Computed values

Ca2Ge7O16 in P-4b2, V on Ca's site by the study of a defect in HSE06 (with r²SCAN's lattice and size correction) -> E$_C$ − E$_D$ (HSE06) 1.99 eV, deepest defect level from the nearest band edge (HSE06) 1.99 eV
orthorhombic BiSbSe$_3$, $\mathrm{Se_{i}}$ by the study of a defect in HSE06 (with r²SCAN+rVV10's lattice and size correction) -> E$_C$ − E$_D$ (HSE06) 0.85 eV, acceptor transition level of the defect above the valence band maximum (HSE06) 1.28 eV, deepest defect level from the nearest band edge (HSE06) 0.59 eV
TiSn4O10 in P-1, interstitial Na by the study of a defect in HSE06 (with r²SCAN's lattice and size correction) -> E$_C$ − E$_D$ (HSE06) 0.41 eV, deepest defect level from the nearest band edge (HSE06) 0.41 eV
NiAs-type MgTe in P6$_3$/mmc, $\mathrm{In_{Mg}}$ by the study of a defect in HSE06 (with r²SCAN+rVV10's lattice and size correction) -> E$_C$ − E$_D$ (HSE06) 0.48 eV, acceptor transition level of the defect above the valence band maximum (HSE06) 1.18 eV, deepest defect level from the nearest band edge (HSE06) 0.48 eV
ordered Mg$_{0.25}$Hg$_{0.25}$Zn$_{0.5}$Se in I$\bar{4}$2m, $\mathrm{Ni_{i}}$ by the study of a defect in HSE06 (with r²SCAN+rVV10's lattice and size correction) -> E$_C$ − E$_D$ (HSE06) 0.16 eV, deepest defect level from the nearest band edge (HSE06) 0.55 eV
scheelite-type DyNbO$_4$, $\mathrm{Li_{i}}$ by the study of a defect in HSE06 (with r²SCAN's lattice and size correction) (remark: 4f levels left out) -> E$_C$ − E$_D$ (HSE06) 1.09 eV, deepest defect level from the nearest band edge (HSE06) 1.09 eV
Mg2TeSe in R3m, Ag on Mg's site by the study of a defect in HSE06 (with r²SCAN+rVV10's lattice and size correction) -> E$_C$ − E$_D$ (HSE06) 2.62 eV, acceptor transition level of the defect above the valence band maximum (HSE06) 0.74 eV, deepest defect level from the nearest band edge (HSE06) 0.74 eV
Ag2GeSeS2 in Cmc21, Co on Ag's site by the study of a defect in HSE06 (in r²SCAN's lattice) -> E$_C$ − E$_D$ (HSE06) 0.23 eV, deepest defect level from the nearest band edge (HSE06) 0.23 eV
Bi2S3 in Pnma, interstitial Ni by the study of a defect in HSE06 (with r²SCAN+rVV10's lattice and size correction) -> E$_C$ − E$_D$ (HSE06) 0.06 eV, deepest defect level from the nearest band edge (HSE06) 0.81 eV
GeSSe in P2$_1$/c, $\mathrm{F_{S}}$ by the study of a defect in HSE06 (with r²SCAN+rVV10's lattice and size correction) -> E$_C$ − E$_D$ (HSE06) 1.16 eV, acceptor transition level of the defect above the valence band maximum (HSE06) 1.82 eV, deepest defect level from the nearest band edge (HSE06) 1.16 eV
ordered Sn$_{0.75}$Ge$_{0.25}$O$_2$ in Immm, $\mathrm{S_{Sn}}$ by the study of a defect in HSE06 (with r²SCAN's lattice and size correction) -> E$_C$ − E$_D$ (HSE06) 1.08 eV, deepest defect level from the nearest band edge (HSE06) 1.08 eV
Hg3CdSe4 in Pmn21, Se on Hg's site by the study of a defect in HSE06 (with r²SCAN+rVV10's lattice and size correction) -> E$_C$ − E$_D$ (HSE06) 0.09 eV, deepest defect level from the nearest band edge (HSE06) 0.09 eV